[r²SCAN+SOC] Ag₄Cu [I4/mmm]: density of states within about 0.4 eV of the Fermi energy = 0.251 states/eV per atom
[r²SCAN] La₆SnP₂Se₃ [P-1], chlorine incorporated on the selenium sublattice (site 1 of 2), substituted fraction x = 1/9: density of states within about 0.4 eV of the Fermi energy = 0.378 states/eV per atom
[HSE06] ordered Hf₀.₅Ti₀.₅Nb₃ [Cmmm]: density of states within about 0.4 eV of the Fermi energy = 1.256 states/eV per atom
[rev-vdW-DF2] TaSn₂SSe₅ [Cm], neutral interstitial lithium atom, periodic cell with 27 atoms: density of states within about 0.4 eV of the Fermi energy = 0.291 states/eV per atom
[r²SCAN] CaNd2Ni4Ga2 [C2/m]: density of states within about 0.4 eV of the Fermi energy = 0.827 states/eV per atom, spin polarization near EF = 33.76 %, max. atomic spin moment ms = 2.872 Bohr magnetons
[r²SCAN] Ca₅Zn₂Al [Fmmm], mercury incorporated on the zinc sublattice, substituted fraction x = 1/8: density of states within about 0.4 eV of the Fermi energy = 0.747 states/eV per atom
[SCAN] Hf₂ZrC₃ [P-3m1]: density of states within about 0.4 eV of the Fermi energy = 0.135 states/eV per atom
[LDA] HfTiNiSi₂ [Pmc2₁]: density of states within about 0.4 eV of the Fermi energy = 0.515 states/eV per atom
[PBEsol] Zr₃Ti₃Sn₂Pb [P-62m]: density of states within about 0.4 eV of the Fermi energy = 0.762 states/eV per atom
[PBEsol] Mo2Ga2C [P63/mmc]: density of states within about 0.4 eV of the Fermi energy = 0.406 states/eV per atom, Hill-averaged shear modulus GH = 92.24 GPa, Young's modulus E in the Hill approximation = 234.2 GPa, C11 = 270.4 GPa, C12 = 77.35 GPa, C13 = 122.8 GPa
[r²SCAN] L12 TaRh3 [Pm-3m], Cd substituting for Ta, 1 in 8: density of states within about 0.4 eV of the Fermi energy = 0.647 states/eV per atom
[MS-PBEl] Sc₃Ru₂Au [P4/mmm], neutral scandium-site vacancy (13-fold site), periodic cell with 24 atoms: density of states within about 0.4 eV of the Fermi energy = 0.498 states/eV per atom